Simulation summary

PBE+D3(BJ) run on HfSnSe4 in C2/m finished: average spacing between neighboring layers = 6.018 Å
PBE+D3(BJ) run on TiSnS2Se2 in P2/m finished: average spacing between neighboring layers = 5.679 Å
PBE+D3(BJ) run on Sn2ZnO3 in P21/m finished: average spacing between neighboring layers = 4.574 Å
PBE+D3(BJ) run on monoclinic Mo2SSe3 in P2/m, monoclinic finished: average spacing between neighboring layers = 6.288 Å
PBE+D3(BJ) run on In4Ga2Se5S in Cm finished: average spacing between neighboring layers = 8.167 Å
rev-vdW-DF2 run on monoclinic TlAlBr4 in C2/m, monoclinic finished: average spacing between neighboring layers = 5.702 Å
PBE+D3(BJ) run on monoclinic Sb4S3Se3 in P2/m, monoclinic finished: average spacing between neighboring layers = 9.562 Å
PBE+D3(BJ) run on monoclinic InGa2Se2S in Cm, monoclinic finished: average spacing between neighboring layers = 8.016 Å
PBE+D3(BJ) run on monoclinic TaMoS4 in Pm, monoclinic finished: average spacing between neighboring layers = 5.868 Å
PBE+D3(BJ) run on YInTe2Cl2 in Pc finished: average spacing between neighboring layers = 6.516 Å
PBE+D3(BJ) run on monoclinic SnMoS2Se2 in Cm, monoclinic finished: average spacing between neighboring layers = 5.799 Å
PBE+D3(BJ) run on monoclinic In3GaSe4 in Pm, monoclinic finished: average spacing between neighboring layers = 8.218 Å
r2SCAN+D3(BJ) run on monoclinic Sn2S3Se in C2/m, monoclinic finished: average spacing between neighboring layers = 6.023 Å
PBE+D3(BJ) run on monoclinic ZrSnSe2Te2 in P2/m, monoclinic finished: average spacing between neighboring layers = 6.395 Å
PBE+D3(BJ) run on monoclinic Ga4Te2SeS in Pm, monoclinic finished: average spacing between neighboring layers = 8.107 Å
r2SCAN+D3(BJ) run on monoclinic BiSbSeTe2 in P2/m, monoclinic finished: average spacing between neighboring layers = 10.21 Å